Computed values

Compound; Space group; Case; Theory; Work function [eV]
Sr2Ag3Au; Cm; (010) surface, ending in Sr2Ag3Au over Sr2Ag3Au; r²SCAN; 3.21